DFT results

compound	symmetry	system	method	remark	result	experimental value
ordered Hf₀.₇₅Ti₀.₂₅S₀.₇₅Se₁.₂₅	-	nanosheet	r2SCAN meta-GGA	-	lattice constant a 3.684 Å; lattice constant b 12.72 Å; height between the outermost atoms 3.308 Å	-
ordered In₀.₅Ga₁.₅NAs	Cm	(010) slab, 3.6 Å film	r2SCAN+D3(BJ)	-	ionization potential 5.46 eV	-
BaIr₂Sn₂	I4/mmm	(100) slab, 4.4 Å film	BEEF-vdW	-	density of states within about 0.2 eV of the Fermi level 0.757 states/eV per atom	-
ordered MoSSe₀.₅Te₀.₅	-	phosphorus-on-selenium substitution in a sheet, 1 in 6	HSE06 hybrid DFT	-	computed widest gap near the Fermi level 1.104 eV; computed gap between filled and empty levels 0.639 eV; net spin moment of the cell 1 μB; largest spin moment on one atom 0.260 μB	-
ordered W₂.₅Mo₂.₅Ge₃	P1	neutral tungsten on the molybdenum site (6-fold site), 32-atom cell	r2SCAN+SOC	-	density of states within about 0.4 eV of the Fermi level 0.604 states/eV per atom	-
VW2Si6	Immm	(010) surface, 11.7 Å film	r2SCAN+rVV10	-	work function 4.58 eV	-
MnFeCo6Ga4	I4/mmm	-	PET-OMat-S (machine-learned potential)	-	energy of formation -0.21 eV per atom	-
tolovkite (IrSbS)	P2₁3	(001) slab, 9.0 Å film	r2SCAN+rVV10	-	ionization potential 5.09 eV	-
In7Al	Fm-3m	-	DFT (PBEsol)	doubtful	density of states within about 0.4 eV of the Fermi level 0.569 states/eV per atom	-
ordered TaNiGe₀.₅Si₀.₅	Pmc2₁	(110) slab, 9.8 Å film	r2SCAN meta-GGA	-	surface energy 2.70 J/m²	-
carbon	Fd-3m	neutral vacancy, 54-atom cell, from the pure elements	SCC-DFTB (tight binding)	-	defect formation energy 6.83 eV	C (graphite, P63/mmc): vacancy formation energy = 7 eV (experimental estimate)
stannite Cu₂CdSiTe₄	-	zinc-on-cadmium substitution, 1 in 4	TPSSh	-	computed widest gap near the Fermi level 1.051 eV; computed gap between filled and empty levels 1.051 eV	-
Ba₃Ru₂BiO₉	P-3m1	neutral oxygen vacancy (next to 2 Ru), 30-atom cell	r2SCAN meta-GGA	-	mean outward shift of the defect site's first shell of neighbours 0.080 Å; largest shift of a host atom 0.245 Å	-
TiNbO4	Pmma	(100) surface, 3.9 Å film	DFT (PBEsol)	-	net moment 0.17 μB per atom	-
ScCu2Zn10	P-1	neutral C interstitial, 26-atom cell, from the pure elements	r2SCAN meta-GGA	-	defect formation energy 1.87 eV	-
Mg₆Ir₂Ag	P-3m1	(10-10) slab, 7.9 Å film	HSE06 hybrid DFT	-	work function 3.83 eV	-
scheelite-type BaWO4	I41/a	Zr substituting for W, 1 in 8	DFT (PBEsol)	-	computed widest gap near the Fermi level 4.205 eV; computed gap between filled and empty levels 0.000 eV	-
LiFePO4	Cmcm	Ga substituting for Fe, 1 in 4	r2SCAN+rVV10	-	net spin moment of the cell 11 μB; largest spin moment on one atom 3.426 μB	-
Zr4TiC5	I4/mmm	(110) surface, 9.2 Å film	HSE06 hybrid DFT	-	density of states within about 0.2 eV of the Fermi level 0.095 states/eV per atom	-
Mg₄RhNi	I422	(100) slab, 9.3 Å film	r2SCAN meta-GGA	doubtful	density of states within about 0.2 eV of the Fermi level 0.437 states/eV per atom	-
RuAsSe	P2₁/c	-	DFT (PBEsol)	-	volume 17.3 Å³ per atom	-
MgMnF₄	C2/c	(110) slab, 9.2 Å film	r2SCAN+rVV10	-	net moment 0.83 μB per atom	-
Ba₂Ag₃GaSn₄	P-4m2	cadmium-on-silver substitution (4-fold site), 1 in 12	HSE06 hybrid DFT	-	substitution energy -0.20 eV	-
PtAg₃	C2/m	(010) slab, 7.1 Å film	HSE06 hybrid DFT	doubtful: it includes the strain energy of another functional's geometry	surface energy 1.08 J/m²	-